{"formula": "3C-silicon carbide", "sg": "No. 216", "case": "Sn dopant on a Si site (Sn(Si)), neutral, 1e20 defects/cm³", "xc": "PBEsol (partly with r2SCAN force constants) + T-matrix and Boltzmann transport", "remark": "the same calculation in r2SCAN missed its lab check; from a small supercell, whose images affect the defect strongly", "mean phonon-defect scattering rate from the mass change alone (2 THz) [ns⁻¹]": 1.0, "mean phonon-defect scattering rate from the mass change alone (3 THz) [ns⁻¹]": 8.9, "mean phonon-defect scattering rate from the mass change alone (4 THz) [ns⁻¹]": 75, "mean phonon-defect scattering rate from the mass change alone (6 THz) [ns⁻¹]": 230, "mean phonon-defect scattering rate from the mass change alone (8 THz) [ns⁻¹]": 75, "mean phonon-defect scattering rate from the mass change alone (12 THz) [ns⁻¹]": 62}